{"compound": "gaseous Ni(CO)3(CNMe)", "system": "name: tricarbonyl(methyl isocyanide)nickel", "method": "ωB97M-V without VV10//ωB97X-D3(BJ)", "molecular dipole moment [D]": 5.57}
{"compound": "the reaction WO2Cl2* → WOCl2* + O* on W(110)", "method": "optB88-vdW//rev-vdW-DF2", "remark": "this method puts whole depositions too far uphill; a pose with a barely broken bond is lower", "ΔE_rxn (species adsorbed separately) [eV]": -0.61}
{"compound": "C2H4 adsorbed on Ru(10-11)", "method": "rev-vdW-DF2", "d_min(C–Ru), adsorbate C to surface Ru [Å]": 2.15, "longest carbon-hydrogen bond length in the adsorbate [Å]": 1.14, "length of the C–C bond in the adsorbed state [Å]": 1.46}
{"compound": "Mg-doped polar orthorhombic Hf0.5Zr0.5O2 (Pca2₁) with Mg on 3.12% of cation sites and charge-compensating vacancies on 1.56% of O sites", "system": "Zr16Hf15MgO63 SQS supercell, one configuration, matched to the polar phase's (111) plane at +3% biaxial strain, own lowest-energy orientation", "method": "DFT (PBEsol)", "remark": "not checked against measurements", "total energy difference with respect to the Pca2_1 ferroelectric film [meV per formula unit]": 0.0}
{"compound": "free pair of neutral carbon and iodine atoms", "system": "lowest-lying state found, unrestricted orbitals", "method": "scalar-relativistic r2SCAN", "spin-squared expectation value ⟨S²⟩ at 0.2 Å": 0.75, "spin-squared expectation value ⟨S²⟩ at 0.25 Å": 0.76, "spin-squared expectation value ⟨S²⟩ at 0.3 Å": 0.76, "spin-squared expectation value ⟨S²⟩ at 0.35 Å": 0.76, "spin-squared expectation value ⟨S²⟩ at 0.4 Å": 3.75, "spin-squared expectation value ⟨S²⟩ at 0.45 Å": 3.75}
{"compound": "the aqueous oxidation of the Si-C bond of Si(OSiH3)3-CH3 (a cluster model of a low-k organosilicate) by H2O2", "system": "3 further explicit waters, etchant at 1 mol/L, multistep oxidation", "method": "PBE0-D3(BJ)/SMD//B3LYP-D4", "remark": "this method missed its lab check; the change with temperature is unreliable", "log₁₀(k_TST/s⁻¹) per bond (80 °C, [etchant] = 1 M)": -13.2}
{"compound": "3C-silicon carbide", "system": "Rh-on-Si substitution, q = +1, without phonon-carrier scattering", "method": "PBEsol (partly with r2SCAN force constants) + T-matrix and Boltzmann transport", "remark": "the same calculation in r2SCAN missed its lab check on dopants that give free carriers; the defect's scattering is probably a little low; may not be converged in the phonon mesh; rough, as it's largely extrapolated to long waves; from a small supercell, whose images affect the defect strongly", "phonon thermal conductivity at 300 K and a defect density of 1 × 10²¹ cm⁻³ [W/m·K]": 69.1}
{"compound": "amorphous SiBCN with 8 at.% H (Si28B24N54C8H10 model)", "system": "reaction B-N + H2 → B-H + H-N of one molecule with one B-N bond, at one 1.49 Å bond picked as typical, with the attacked B bonded to 2 N and 1 C, and the leaving N to 1 B and 2 Si at angles of 104° and 129° to the bond, at the transition state", "method": "r2SCAN+rVV10", "remark": "the glass is a bond-switching model; other bonds change too", "atoms-in-molecules (AIM) charge on the B undergoing attack [e]": 2.11, "net Bader charge on the departing N [e]": -2.04, "q_Bader(attacking H of the molecule) [e]": -0.46, "atoms-in-molecules (AIM) net charge of the transferred hydrogen [e]": 0.29}
{"compound": "the reaction TaH3Cp2* → TaH3(Cp)* + (Cp)* on Si-terminated TaSi2(10-12)", "method": "optB88-vdW//rev-vdW-DF2", "remark": "this method puts whole depositions too far uphill; the surface itself rearranges", "ΔE_rxn (species adsorbed separately) [eV]": -0.94}
{"compound": "Fe-doped polar orthorhombic HfO2 (Pca2₁) with Fe on 6.25% of cation sites and charge-compensating vacancies on 1.56% of O sites", "system": "at zero stress, single quasirandom Hf30Fe2O63 supercell without domain walls, tensor axes: 1 long axis, 3 along P (P = 0 in fluorite)", "method": "r2SCAN+rVV10", "remark": "not checked against measurements", "stress-form piezoelectric constant (e33) [C/m²]": -1.61, "stress-form piezoelectric constant (e31) [C/m²]": -2.10, "stress-form piezoelectric constant (e32) [C/m²]": -1.69, "stress-form piezoelectric constant (e15) [C/m²]": -0.34, "stress-form piezoelectric constant (e24) [C/m²]": 0.57}
{"compound": "N on Se's site in free-standing monolayer GaSe", "method": "rev-vdW-DF2", "remark": "such values missed their lab check", "(+1/0) donor level above the valence band [eV]": -0.14, "(+1/0) donor level below the conduction band [eV]": 2.01, "vacuum-aligned ε(+1/0) [eV]": -6.16, "(0/−1) acceptor level above the valence band [eV]": 0.90, "(0/−1) acceptor level below the conduction band [eV]": 0.97, "vacuum-aligned ε(0/-1) [eV]": -5.12}
{"compound": "gaseous MoCl5(OH)⁺", "system": "doublet, rearranged, cation of: pentachloro(hydroxo)molybdenum", "method": "ωB97X-D3(BJ)", "smallest Mo–Cl separation [Å]": 2.187, "internuclear separation R(Mo–O) [Å]": 1.782}
{"compound": "Al2O3 (alumina)", "space_group": "No. 167", "system": "corundum structure, (0001)[-1100] shear, all other stress components relaxed", "method": "r2SCAN meta-GGA", "remark": "past the first instability in r2SCAN", "interatomic distance of the most elongated Al-O neighbor pair at 21% applied shear strain [Å]": 2.377, "interatomic distance of the most elongated Al-O neighbor pair at 22.8% applied shear strain [Å]": 2.437, "interatomic distance of the most elongated Al-O neighbor pair at 24.5% applied shear strain [Å]": 2.504}
{"compound": "the gas-phase reaction MoH2Cp2 + B(OH)(OSiH3)2 → MoH(OB(OSiH3)2)Cp2 + H2", "system": "second reactant: a molecular model of boron's hydroxyl; surface modeled: silica", "method": "r2SCAN-D4//ωB97X-D3(BJ)", "remark": "not checked against measurements", "ΔH of reaction at 298 K [kJ/mol]": -2.3}
{"compound": "the gas-phase dissociative electron attachment e⁻ + BF → B + F⁻", "method": "ωB97M-V//ωB97X-D3(BJ)", "remark": "not checked against measurements", "thermodynamic threshold energy at 0 K [eV]": 4.55}
{"compound": "WN (tungsten mononitride)", "space_group": "No. 221", "system": "Mn in solid solution, rich limits from the elemental reference phases or the onset of spontaneous vacancy formation, neglecting secondary compound phases", "method": "PBEsol on r2SCAN geometries", "remark": "not checked against measurements; this route is in doubt", "equilibrium activation energy for diffusion by the interstitial mechanism, relative to its most stable site (W-rich limit) [eV]": 5.65, "equilibrium activation energy for diffusion by the interstitial mechanism, relative to its most stable site (N-rich limit) [eV]": 5.73}
{"compound": "ferroelectric orthorhombic hafnium oxide", "system": "Ta-on-Hf substitution, overall spin moment 1 μB when the defect charge is -2, 0 μB when it is -3, metastable arrangement when it is -3", "method": "HISS", "remark": "one charge is never the lowest (negative U); a lower electronic state was found; such values missed their lab check", "emission linewidth at 0 K for hole capture by the -3 charge state [eV]": 0.39}
{"compound": "zircon-type hafnium silicate", "system": "Cl interstitial", "method": "r2SCAN meta-GGA", "remark": "the spin is unsure; a lower state may be missing", "N_unpaired (q = +4)": 1, "N_unpaired (q = +3)": 0.0, "N_unpaired (q = +1)": 0.0, "N_unpaired (q = 0)": 1, "N_unpaired (q = -1)": 0.0}
{"compound": "gaseous AuCl(N2)⁻", "system": "doublet, in loosely held pieces, anion of: chloro(dinitrogen)gold", "method": "ωB97X-D3(BJ)", "Au partial atomic charge (Hirshfeld) [e]": -0.40, "Cl partial atomic charge (Hirshfeld) [e]": -0.55, "unpaired spin population on gold from Hirshfeld analysis": 0.84, "unpaired spin population on chlorine from Hirshfeld analysis": 0.15}
{"compound": "gas-phase reaction CrBr2 → CrBr + Br", "method": "a collision-limit estimate on ωB97M-V//PBE0-D3(BJ)", "remark": "not checked against measurements", "log10 of the upper-bound first-order rate constant (s⁻¹) in the high-pressure limit at 200 °C": -17.1, "log10 of the upper-bound first-order rate constant (s⁻¹) in the high-pressure limit at 300 °C": -11.4, "log10 of the upper-bound first-order rate constant (s⁻¹) in the high-pressure limit at 400 °C": -7.4}
{"compound": "gaseous CaBr", "system": "name: calcium monobromide", "method": "B2GP-PLYP-D3(BJ)//ωB97X-D3(BJ)", "remark": "not checked against measurements", "IE_v [eV]": 6.07, "adiabatic ionization energy [eV]": 6.05, "E(neutral) − E(anion) with both at the neutral equilibrium geometry [eV]": 1.14, "adiabatic electron affinity [eV]": 1.22, "negative-ion vertical detachment energy [eV]": 1.22}
{"compound": "N dangling bond (backed by three Ga) with S in place of the N near the interface of Al2SiO5 on GaN(0001)", "system": "1.2 Å deep in GaN, interface 2, N-face (000-1) GaN/Al2SiO5", "method": "HISS", "remark": "one site in one model; not checked against measurements", "passivation reaction energy (negative if exothermic) exchanging atoms with orthorhombic S8 and N2 molecules (Fermi level at mid-gap of GaN) [eV]": -1.88}
{"compound": "Sn in place of one Rh atom 0.7 Å below the stepped Rh(211) surface", "method": "BEEF-vdW on rescaled rev-vdW-DF2 geometries", "remark": "the same calculation in rev-vdW-DF2 missed its lab check on pure metals", "E_f(Sn_Rh) with μ_Sn from solid α-Sn and μ_Rh from solid Rh [eV]": -1.94, "E_seg (vs. equivalent site 4.5 Å deep, negative when this site is preferred) [eV]": -1.44}
{"compound": "subsurface interstitial H under the Co/Si-terminated CoSi(100) surface", "system": "the most weakly bound atom of an adsorbed layer of 10.3 H atoms/nm² (8 per cell), with the others left on the surface, most stable site 2.15 to 4.3 Å deep", "method": "BEEF-vdW on rescaled rev-vdW-DF2 geometries", "remark": "the same calculation in rev-vdW-DF2 missed its lab check on pure metals; metastable, as a structure with two adatoms bonded lies lower; reference state: metastable, as a structure with two adatoms bonded lies lower", "E − E(H on surface) [eV]": 1.07}